Calculated properties

diamond cubic Si (Fd-3m), vacancy of Si next to interstitial H, charge 0, Cs symmetry, local vibrational mode: the 2nd highest of 3, a bend or wag of H across its bond to Si by HSE06 at r2SCAN's lattice → vibrational wavenumber in the harmonic approximation using a cell with 64 sites and a single k point 613 cm⁻¹
clean Ir(111), ordered monolayer of the thiol C12H26S (R-SH → RS* + ½ H2, R = dodecyl) by optB88-vdW on rev-vdW-DF2 geometries (remark: not checked against measurements; a thicker slab probably binds a little more strongly; a small difference, which magnifies errors) → incremental reaction energy per added molecule (3.93 → 4.49 nm⁻², negative if exothermic) -3.0 eV, incremental reaction energy per added molecule (4.49 → 5.24 nm⁻², negative if exothermic) -1.6 eV
(1,3-cyclohexadiene)(methylcyclopentadienyl)iridium adsorbed on α-cristobalite SiO2(101) with 4.9 single silanols per nm², coverage 0.61 per nm², intact by ωB97M-V//r2SCAN+rVV10 (remark: the same calculation in r2SCAN+rVV10 missed its lab check) → adsorption energy (negative if bound) -0.97 eV
the first intermediate in the aqueous cleavage of the Hf-O bond of Hf(OH)3-OTi(OH)3 (a cluster model of doped or mixed HfO2) by HF2⁻, 3 further explicit waters, etchant at 1 mol/L, a path on which the metal first binds the new group; at this point: with the bond whole and a new group other than water on the metal by ωB97M-V/SMD//B3LYP-D4 → Wiberg bond index (WBI) for the Hf-O bond to the departing group 0.58, IAO partial charge of the central Hf 1.73 e, IAO atomic charge on the departing O atom -0.78 e, WBI(Hf–F, new bond) 0.66
InGaZnO$_4$ in a low-density amorphous state at 4.75 g/cm³, O atom (bonded to 3 Ga; 3.35 Å from the defect) at an O vacancy (charge +2; the missing O was bonded to 1 In, 1 Ga and 1 Zn; nearest metals In at 2.3 Å, Zn at 2.4 Å, Ga at 2.7 Å, Zn at 2.9 Å and Zn at 3.5 Å) by LAK on r2SCAN geometries (remark: such values missed their lab check; a learned potential made the glass; includes a lasting rearrangement of the glass) → ¹⁷O QCC (C_Q) 2.72 MHz
V_O–S complex near the a-Al$_2$O$_3$/a-InGaZnO$_4$ interface, 0.7 Å into the amorphous InGaZnO4 from interface 2 by HSE06 (remark: one site in one model; this method missed its lab check) → isotropic hyperfine coupling constant A$_{iso}$ of the 33S nucleus with the most spin density, charge state +3 26.7 MHz
Ru(0001) with 1.0 Cl per nm² on its terrace, etch step *RuO2 + *Cl → RuO2Cl(g) (the Ru is an adatom, and takes Cl from the terrace), 1.01 nm² cell by r2SCAN+rVV10 (remark: a structure isn't fully relaxed) → r(Ru-Cl) at the TS, bond formed 2.86 angstrom, Ru-Cl distance at the transition state, a bond that the reaction breaks, shorter of two 2.84 angstrom, Ru-Cl interatomic distance at the saddle point, longer of two bonds the reaction breaks 3.62 angstrom, lower limit of the imaginary vibrational frequency at the transition state 105 cm⁻¹
gaseous SbOBr2, name: dibromooxoantimony by B2GP-PLYP-D3(BJ)//ωB97X-D3(BJ) (remark: not checked against measurements) → IP_ad (cation rearranges during geometry optimization) 8.66 eV, E(neutral) − E(anion) with both at the neutral equilibrium geometry 3.81 eV, adiabatic electron affinity 4.27 eV, first VDE of the corresponding monoanion 4.60 eV
Ca and Ti co-doped wurtzite AlN (25% and 25% of cation sites, respectively), stress-free, one quasi-random Al24Ca12Ti12N48 cell by r2SCAN+rVV10 → mean net Bader charge of Al 2.49 e, mean net Bader charge of Ca 1.45 e, mean net Bader charge of Ti 2.00 e, mean net Bader charge of N -2.10 e
Ga$_{0.75}$Sc$_{0.25}$N in the flat-layer P6_3/mmc-type hexagonal structure (planarity imposed), 8.33% of cation sites occupied by Lu, stress-free, one quasi-random Ga32Sc12Lu4N48 cell by LDA (remark: not checked against measurements) → lattice parameter a 3.437 angstrom, unit-cell parameter c 4.527 angstrom
a-HfO$_2$ slab with 6.7 surface OH per nm², tetrakis(ethylmethylamido)hafnium adsorbed on a full inhibitor layer of (dimethylamino)trimethylsilane (bound by SiMe3(NMe2) + H* → SiC3H9* + C2H7N; 2.5 per nm²), less one molecule per cell,, 1.19 nm² cell by ωB97M-V//r2SCAN+rVV10 (remark: not checked against measurements; crowded by its periodic images; one patch of a glass that a learned potential made) → adsorption energy of the intact molecule, negative when bound -1.40 eV
cubic Mo (Im-3m, #229), in shear on (110) along [001], other stresses relaxed by r2SCAN → volumetric strain at a shear strain of 21% 1.9 %, volumetric strain at a shear strain of 24.5% 2.4 %, volumetric strain at a shear strain of 28% 3.0 %, volumetric strain at a shear strain of 31.5% 3.6 %, volumetric strain at a shear strain of 35% 4.1 %, volumetric strain at a shear strain of 38.5% 4.6 %
gas-phase reaction Ga(dmae) → Ga + dmae, dmae: 2-dimethylaminoethoxo by PBE0-D3(BJ) (remark: not checked against measurements) → ΔH$_{diss}$(298 K) of the bond 405.4 kJ/mol, entropy change of the reaction at 298 K and 1 bar 137 J/(mol K)
porous low-k organosilicate glass (SiCOH) with two methyl groups per three Si atoms (simulated as Si$_{27}$C$_{18}$O$_{45}$H$_{54}$), one Kr atom, at one cell's lowest site, centred 2.71 Å from the nearest atom of the undisturbed glass, closest contact Kr to H 3.07 Å, at rest by r2SCAN+rVV10 (remark: the glass is a bond-switching model) → Kr Bader charge 0.01 e, Δr$_{max}$ of the host atoms 0.45 angstrom, E$_{strain}$ (glass) 0.01 eV
gas-phase reaction B(NCO)3 → B(NCO)2 + NCO by a collision-limit estimate on CCSD(T)//PBE0-D3(BJ) (remark: not checked against measurements) → upper limit of log10 k∞ (k∞ in s⁻¹) at 200 °C -41.3, upper limit of log10 k∞ (k∞ in s⁻¹) at 300 °C -30.7, upper limit of log10 k∞ (k∞ in s⁻¹) at 400 °C -23.3
amorphous oxide with a metal composition of In:Ga:Zn = 4:1:1, O atom (bonded to 2 In and 1 Zn; 2.40 Å from the defect) at interstitial H (charge -1; as H on metal; nearest metals In at 1.9 Å, In at 2.2 Å, In at 2.5 Å, In at 2.6 Å and Zn at 3.2 Å) by HSE06 on r2SCAN geometries (remark: such values missed their lab check; a learned potential made the glass; usually not the lowest form at this charge; includes a lasting rearrangement of the glass) → ¹⁷O QCC (C_Q) 4.04 MHz